Computed values

M-phase (P21/c) Hf₀.₅Zr₀.₅O₂ (-111) film with 5 layers of metal ions and vacuum on both sides, layer-by-layer Hf/Zr alternation, 4 O-to-NH substitution(s) per surface in a 44 Å² cell / r2SCAN+rVV10 (remark: not checked against measurements; sensitive to the arrangement of H) / average bond length of NH bonded to 3 cations on the surface with the lower vacuum level 2.26 Å / mean QTAIM charge of NH bonded to 3 cations at the surface with the lower vacuum energy level -1.25 e / average bond length of NH₂ bonded to 2 cations on the surface with the lower vacuum level 2.29 Å / mean QTAIM charge of NH₂ bonded to 2 cations at the surface with the lower vacuum energy level -0.64 e / avg. O bond length (O CN = 3, lower-E_vac side) 2.11 Å / mean Bader charge on O atoms coordinated by 3 cations on the lower-vacuum-level face -1.33 e
bare molybdenum(110), reaction Mo(PhEt)2 → Mo(PhEt)* + PhEt* (Mo(PhEt)2 = bis(ethylbenzene)molybdenum) at a full inhibitor layer of acetylacetone (enol) (bound by Hacac → C5H7O2* + ½ H2; 3.3 per nm²), 1.54 nm² slab cell, gas phase at 10 Pa / transition-state theory on rev-vdW-DF2//r2SCAN+rVV10 (remark: not checked against measurements; a structure isn't fully relaxed; from a constrained structure, not a true saddle; its electronic state is in doubt; the final products' energy is unknown; the inhibitors move aside, over an unknown barrier; with estimated vibrations) / log10(r_net / s⁻¹) per site at 150 °C, competing reactions neglected -99.4 / log10(r_net / s⁻¹) per site at 250 °C, competing reactions neglected -80.6 / log10(r_net / s⁻¹) per site at 350 °C, competing reactions neglected -67.8
amorphous InGaZnO4, In atom (bonded to 5 O; to 4 O without the defect; 2.68 Å from the defect) at interstitial H (charge -1; as a hydroxyl; nearest metals In at 2.6 Å, Zn at 2.6 Å, Ga at 2.7 Å, In at 2.7 Å and In at 2.7 Å) / r²SCAN (remark: such values missed their lab check, which had only other elements; a learned potential made the glass; metals trap two of the electrons, and in HSE06 such forms are almost never as stable as charge +1; the sign means little, as η is near 1) / C_Q (e²qQ/h) of ¹¹⁵In -232 MHz / asymmetry parameter of the nuclear quadrupole interaction 1
V2N (P-31m), Cu migration by the vacancy mechanism, on V's site, paired with a vacancy of V / optB86b-vdW on r2SCAN geometries (remark: not checked against measurements) / binding energy of the solute–vacancy pair (positive values mean binding) 0.31 eV
Si(100)-(2×1) with two Cl per dimer, one on each dimer atom, reaction HfCl4 → HfCl4 (which only trades Cl with the surface, and is left with no bond to it), 1.18 nm² slab cell, gas phase at 10 Pa / transition-state theory on rev-vdW-DF2//r2SCAN+rVV10 (remark: this method missed its lab check on sticking probabilities; a product has no bond to the surface, and might desorb) / common logarithm of the rate coefficient for the reverse process (per second) at 250 °C 3.6
amorphous In-Ga-Zn-O (In:Ga:Zn = 2:1:2), O atom (bonded to 3 In at 2.05 to 2.10 Å), quenched structure 3, no defects / LAK on r2SCAN geometries (remark: such values missed their lab check; a learned potential made the glass) / nuclear quadrupole coupling constant C_Q of ¹⁷O 6.20 MHz
α-quartz germanium dioxide (P3₁21, trigonal), V_{O}–F_{O} complex, lowest-energy state along the hop path / r²SCAN (remark: a rival form or path lies close; not checked against measurements) / lowest principal value of the elastic dipole tensor for q = +1, EF = E_VBM (positive = expansive) -4.2 eV / intermediate principal value of the force dipole tensor (elastic dipole, positive for dilation of the crystal) in the +1 charge state, EF at the valence band top -3.8 eV / largest eigenvalue of the defect force-dipole tensor at charge +1, with the Fermi level at the valence band edge (positive when the defect expands the lattice) 1.4 eV
c-[CH₂CH₂CH₂CH₂CH₂CH₂] adsorbed on Al₃Ti(110) with Al termination / detailed balance with unit sticking on optB88-vdW//rev-vdW-DF2 (remark: the same calculation in rev-vdW-DF2 missed its lab check on binding energies) / log10 k_des(200 °C) in s⁻¹ 10.3 / log10 k_des(300 °C) in s⁻¹ 11.0 / log10 k_des(400 °C) in s⁻¹ 11.5